YNi₂B₂C [No. 139], (100) slab, 3.5 Å film / GGA-PBEsol / surface energy: 2.36 J/m²
Bi4S5Se [C2/m], (010) surface, 4.0 Å film / SCAN (remark: doubtful: it includes the strain energy of another functional's geometry) / surface energy: 0.21 J/m²
Ti₂WMoC₄ [No. 160], (112̄0) slab, 6.1 Å film / PET-OMat-S (machine-learned potential) / surface energy: 2.55 J/m²
BaWN3 [C2/m], (010) surface, 7.7 Å film / r²SCAN / surface energy: 0.74 J/m²
TaW₅ [No. 12], (100) slab, 9.5 Å film / HSE (remark: doubtful: it includes the strain energy of another functional's geometry) / surface energy: 4.53 J/m²
Pd₃CuIn₂ [No. 123], (101) slab, 9.2 Å film / HSE (remark: doubtful: it includes the strain energy of another functional's geometry) / surface energy: 1.38 J/m²
TaCrAlC [No. 186], (101̄0) slab, 10.3 Å film / PET-OMat-S (machine-learned potential) / surface energy: 2.60 J/m²
CaCO3 [P-1], (001) surface, 12.5 Å film / MACE-MPA-0 (machine-learned potential) / surface energy: 0.40 J/m² [measured: CaCO3 (R-3c): surface energy = 0.23 J/m² (single crystal, 298 K)]
Ba₃ZnN₂O [No. 123], (110) slab, 11.5 Å film / r2SCAN+SOC / surface energy: 0.39 J/m²
Zr₂CoSi [No. 26], (010) slab, 5.3 Å film / GGA-PBEsol / surface energy: 2.29 J/m²
TaPd₃ [No. 59], (100) slab, 11.3 Å film / GGA-PBEsol / surface energy: 2.05 J/m²
Y₂TeS [No. 160], (112̄0) slab, 9.9 Å film / WC (remark: doubtful: it includes the strain energy of another functional's geometry) / surface energy: 1.09 J/m²
Fe₆Pt₅Ni [No. 71], (001) slab, 16.9 Å film / GGA-PBEsol / surface energy: 2.46 J/m²
La2Pd2Au3 [C2/m], (001) surface, 13.4 Å film / SOGGA / surface energy: 1.40 J/m²
Cu₄As [No. 87], (110) slab, 4.1 Å film / r²SCAN / surface energy: 1.68 J/m²
Ta₂NbMo₈ [No. 12], (001) slab, 20.5 Å film / GGA-PBEsol / surface energy: 3.57 J/m²
TlCdSbCl₆ [No. 149], (112̄0) slab, 13.7 Å film / PET-OMat-S (machine-learned potential) / surface energy: 0.10 J/m²
Sr2Ca2Bi2S [I4/mmm], (100) surface, 5.2 Å film / r²SCAN / surface energy: 0.48 J/m²
MnFeSn₄ [No. 97], (100) slab, 9.7 Å film / HSE (remark: doubtful: it includes the strain energy of another functional's geometry) / surface energy: 0.80 J/m²
Ru₃Ni [No. 187], (112̄0) slab, 6.7 Å film / GGA-PBEsol / surface energy: 3.42 J/m²
Ba₂Sn₃O₈ [No. 12], (110) slab, 11.4 Å film / MACE-MPA-0 (machine-learned potential) / surface energy: 0.77 J/m²
Hf₅CN₄ [No. 12], (100) slab, 4.6 Å film / r2SCAN+SOC (remark: doubtful: it includes the strain energy of another functional's geometry) / surface energy: 2.74 J/m²
Pt2NiCuAl6 [P3m1], (11-20) surface, 6.2 Å film / r²SCAN / surface energy: 1.55 J/m²
RbCaSb [P4/nmm], (100) surface, 10.7 Å film / DFT-LDA (remark: doubtful: it includes the strain energy of another functional's geometry) / surface energy: 0.52 J/m²